Calculated properties

r2SCAN predicts that CaMg3Se4 in Cm (remark: doubtful: the cell and its end members may not have kept one structure) has an energy of mixing from MgSe and CaSe in the P63mc structure of 66.55 meV/atom.